MgTiO3 (P4mm); rSCAN; calculated min. direct gap: 3.772 eV [expt.: MgTiO3 (R-3): band gap 3.7 eV (298 K)]